Calculations on aqueous [Mg(C2H5O7P2)(H2O)4]⁻ (octahedral, singlet, ligand bound by 2 phosphoryl O, protonated at alcohol O and phosphoryl O; ligand, in any protonation state: 1-hydroxyethane-1,1-diphosphonate) with B3LYP-D4/C-PCM with 12 explicit outer waters yield a mean bond length from Mg to the ligand's phosphoryl O of 2.065 Å, a mean bond length from Mg to water of 2.115 Å, a number of hydrogen bonds donated to the outer waters of 6 and a number of hydrogen bonds accepted from the outer waters of 10.